Within DFT-HSE06, Cd3Sb2 [P-3m1] is found to have a calculated band gap of 0.0 eV.

Within SOGGA11, GaIn3As3Sb [Pm] (under uniaxial strain of +0.75% in the [001] direction) is found to have a volume of 29 Å³ per atom.

CaZnGa3 [I-4m2] was studied in DFT-HSE06, where its bulk modulus equals 59 GPa.

ScNa2CsCl6 [R3] was studied in DFT-r2SCAN (remark: doubtful), where its mean electron mass equals 5.43 electron masses.